Simulation summary

- C6H2F2N2O in P2_12_12_1: DFT (LDA) electron effective mass m* 4.13 m0